DFT results

Sr2TiSnO6 (P4/mmm, #123), P = 8 GPa; HSE06+D3(BJ)-ATM; calculated band gap 3.57 eV
TiS2 (P-3m1, #164); rev-vdW-DF2; lowest optical phonon at the zone centre (negative if imaginary) 149.2 cm⁻¹